| formula | space group | case | method | remark | net magnetic moment μ [Bohr magnetons per atom] |
|---|---|---|---|---|---|
| Fe7Ni2 | - | (0001) film, about 7 Å thick ({111} on the underlying cubic axes), with Co for the outermost Fe | HSE06 | - | 2.32 |
| rhombohedral La₂FePdO₆ (112̄0) surface | R3̄, no. 148 | film thickness 5.6 Å | r2SCAN | not the ground state | 0.40 |
| monoclinic Na₂MoCl₂F₄ | C2/m, no. 12 | - | HSE06 | - | 0.22 |
| Zr2Ti2CrN5 | I4mm | (110) surface, 6.6 Å film | r2SCAN | not the ground state | 0.30 |